## HfZrSn2S8 (space group Cm, no. 8)
HSE06+D3(BJ) results
calculated band gap: 1.9 eV

## aluminium arsenate (AlAsO4) (space group Cmmm, no. 65)
vdW-DF-cx results
hole mass (harmonic mean over directions): 1.236 m_e

## K2Na2MgZn3P4 (space group Fmm2, no. 42), under uniaxial strain of +2% in the [100] direction
DD-RSH-CAM results
calculated smallest direct gap: 1.795 eV

## Cd2Mg5Te7 (space group R3m, no. 160)
MACE-MPA-0 (machine-learned potential) results
remark: without LO-TO splitting
highest zone-center phonon frequency: 250 cm⁻¹